DFT results

Formula; Case; Functional; Remark; Result
low-density amorphous InGaZnO4 (5.24 g/cm³); "O atom (of a hydroxyl; neighbours In at 2.17 Å (which has 6 O), In at 2.17 Å (6 O); H at 0.973 Å; 0.97 Å from the defect) at interstitial H (charge +1; as a hydroxyl; nearest metals In at 2.4 Å, In at 2.6 Å, Ga at 2.9 Å, Ga at 3.0 Å and Zn at 3.2 Å), broadening width 1 eV, energies corrected to reproduce the experimental peak in ZnO"; r2SCAN with a full core hole; "not checked against measurements; a learned potential made the glass"; "peak cross-section of the O K-edge absorption (1st of 2 peaks) 1.62 Mb; peak cross-section of the O K-edge absorption (2nd of 2 peaks) 0.77 Mb"
a-GaZnO (Ga:Zn = 5:1); mean spectrum of 8 random O atoms, defect-free, melt-quenched sample 7, broadened by 1 eV, energy scale aligned to the experimental peak of ZnO; LAK with a full core hole on r2SCAN geometries; "not checked against measurements; a learned potential made the glass"; "peak cross-section of the O K-edge absorption (1st of 2 peaks) 0.89 Mb; peak cross-section of the O K-edge absorption (2nd of 2 peaks) 0.87 Mb"
a-InZnO (In:Zn = 1:5); "O atom (neighbours Zn at 1.93 Å (which has 3 O), Zn at 1.94 Å (4 O), Zn at 2.01 Å (4 O), Zn at 2.13 Å (4 O); 1.95 Å from the defect) at an O vacancy (charge +2; the missing O was bonded to 4 Zn; nearest metals Zn at 2.1 Å, Zn at 2.4 Å, Zn at 2.5 Å, Zn at 3.1 Å and Zn at 3.2 Å), broadening width 1 eV, energies corrected to reproduce the experimental peak in ZnO"; r2SCAN with half a core hole; "not checked against measurements; a learned potential made the glass; includes a lasting rearrangement of the glass"; "peak cross-section of the O K-edge absorption (1st of 2 peaks) 1.17 Mb; peak cross-section of the O K-edge absorption (2nd of 2 peaks) 0.68 Mb"
amorphous mixed oxide of indium, gallium and zinc in the atomic proportions 3:1:1; "O atom (of a hydroxyl; neighbours Ga at 1.92 Å (which has 6 O), Zn at 2.03 Å (5 O), In at 2.59 Å (6 O); H at 0.984 Å; 0.98 Å from the defect) at interstitial H (charge +1; as a hydroxyl; nearest metals Ga at 2.4 Å, Zn at 2.4 Å, Zn at 2.7 Å, In at 3.0 Å and In at 3.2 Å), broadening width 1 eV, energies corrected to reproduce the experimental peak in ZnO"; LAK with a full core hole on r2SCAN geometries; "not checked against measurements; a learned potential made the glass"; "peak cross-section of the O K-edge absorption (1st of 2 peaks) 1.47 Mb; peak cross-section of the O K-edge absorption (2nd of 2 peaks) 0.87 Mb"
amorphous mixed oxide of indium, gallium and zinc in the atomic proportions 2:3:1; O atom (neighbours Zn at 1.96 Å (which has 4 O), In at 2.02 Å (4 O), In at 2.08 Å (5 O)), defect-free, melt-quenched sample 7, broadened by 1 eV, energy scale aligned to the experimental peak of ZnO; r2SCAN with half a core hole; "not checked against measurements; a learned potential made the glass"; "peak cross-section of the O K-edge absorption (1st of 5 peaks) 0.89 Mb; peak cross-section of the O K-edge absorption (2nd of 5 peaks) 0.85 Mb; peak cross-section of the O K-edge absorption (3rd of 5 peaks) 0.94 Mb; peak cross-section of the O K-edge absorption (4th of 5 peaks) 0.72 Mb; peak cross-section of the O K-edge absorption (5th of 5 peaks) 0.44 Mb"
a-GaZnO (Ga:Zn = 1:5); O atom (neighbours Zn at 1.89 Å (which has 4 O), Zn at 1.96 Å (4 O), Zn at 1.99 Å (4 O), Zn at 2.00 Å (4 O)), defect-free, melt-quenched sample 1, broadened by 1 eV, energy scale aligned to the experimental peak of ZnO; r2SCAN with a full core hole; "not checked against measurements; a learned potential made the glass"; "peak cross-section of the O K-edge absorption (1st of 2 peaks) 1.25 Mb; peak cross-section of the O K-edge absorption (2nd of 2 peaks) 0.48 Mb"
amorphous mixed oxide of indium, gallium and zinc in the atomic proportions 2:1:2; "O atom (neighbours Ga at 1.89 Å (which has 5 O), Zn at 1.90 Å (4 O), Zn at 1.91 Å (5 O); 3.95 Å from the defect) at an O vacancy (charge 0; the missing O was bonded to 1 In and 3 Zn; nearest metals Zn at 1.5 Å, In at 1.9 Å, Zn at 2.3 Å, Zn at 2.5 Å and Zn at 3.7 Å), broadening width 1 eV, energies corrected to reproduce the experimental peak in ZnO"; r2SCAN with a full core hole; "not checked against measurements; a learned potential made the glass"; "peak cross-section of the O K-edge absorption (1st of 4 peaks) 0.93 Mb; peak cross-section of the O K-edge absorption (2nd of 4 peaks) 0.97 Mb; peak cross-section of the O K-edge absorption (3rd of 4 peaks) 0.69 Mb; peak cross-section of the O K-edge absorption (4th of 4 peaks) 0.58 Mb"
amorphous mixed oxide of indium, gallium and zinc in the atomic proportions 5:1:6; O atom (neighbours Zn at 2.00 Å (which has 4 O), Zn at 2.03 Å (4 O), In at 2.18 Å (6 O), In at 2.40 Å (6 O)), defect-free, melt-quenched sample 6, broadened by 1 eV, energy scale aligned to the experimental peak of ZnO; r2SCAN with half a core hole; "not checked against measurements; a learned potential made the glass"; "peak cross-section of the O K-edge absorption (1st of 3 peaks) 1.30 Mb; peak cross-section of the O K-edge absorption (2nd of 3 peaks) 0.97 Mb; peak cross-section of the O K-edge absorption (3rd of 3 peaks) 0.41 Mb"
amorphous In-Ga-Zn oxide (In:Ga:Zn = 2:1:3); "O atom (neighbours Ga at 1.84 Å (which has 4 O), Zn at 2.01 Å (3 O), Zn at 2.07 Å (4 O), In at 2.23 Å (6 O); 2.29 Å from the defect) at an O vacancy (charge +2; the missing O was bonded to 1 Ga and 2 Zn; nearest metals Zn at 2.0 Å, Ga at 2.4 Å, Zn at 2.7 Å, Zn at 2.8 Å and Ga at 3.3 Å), 1 eV broadening, energy scale calibrated to ZnO's measured peak"; LAK with a full core hole on r2SCAN geometries; "not checked against measurements; a learned potential made the glass; includes a lasting rearrangement of the glass"; "peak cross-section of the O K-edge absorption (1st of 3 peaks) 0.94 Mb; peak cross-section of the O K-edge absorption (2nd of 3 peaks) 1.05 Mb; peak cross-section of the O K-edge absorption (3rd of 3 peaks) 0.37 Mb"
a-GaZnO (Ga:Zn = 2:1); O atom (neighbours Ga at 1.81 Å (which has 4 O), Zn at 1.93 Å (4 O), Zn at 2.01 Å (4 O)), defect-free, melt-quenched sample 4, broadened by 1 eV, energy scale aligned to the experimental peak of ZnO; r2SCAN with half a core hole; "not checked against measurements; a learned potential made the glass"; "peak cross-section of the O K-edge absorption (1st of 2 peaks) 1.03 Mb; peak cross-section of the O K-edge absorption (2nd of 2 peaks) 1.13 Mb"
amorphous mixed oxide of indium, gallium and zinc in the atomic proportions 1:3:2; O atom (neighbours Ga at 1.84 Å (which has 4 O), Zn at 2.01 Å (4 O), In at 2.05 Å (5 O)), defect-free, melt-quenched sample 5, broadened by 1 eV, energy scale aligned to the experimental peak of ZnO; LAK with a full core hole on r2SCAN geometries; "not checked against measurements; a learned potential made the glass"; "peak cross-section of the O K-edge absorption (1st of 2 peaks) 1.07 Mb; peak cross-section of the O K-edge absorption (2nd of 2 peaks) 0.37 Mb"
amorphous Ga-Zn oxide (Ga:Zn = 1:1); "O atom (neighbours Ga at 1.83 Å (which has 4 O), Zn at 1.94 Å (4 O), Zn at 2.02 Å (4 O); 3.4 Å from the defect) at an O vacancy (charge 0; the missing O was bonded to 1 Ga and 3 Zn; nearest metals Ga at 1.6 Å, Zn at 1.8 Å, Zn at 2.5 Å, Zn at 2.7 Å and Ga at 3.6 Å), 1 eV broadening, energy scale calibrated to ZnO's measured peak"; r2SCAN with a full core hole; "not checked against measurements; a learned potential made the glass"; "peak cross-section of the O K-edge absorption (1st of 3 peaks) 0.92 Mb; peak cross-section of the O K-edge absorption (2nd of 3 peaks) 0.89 Mb; peak cross-section of the O K-edge absorption (3rd of 3 peaks) 0.64 Mb"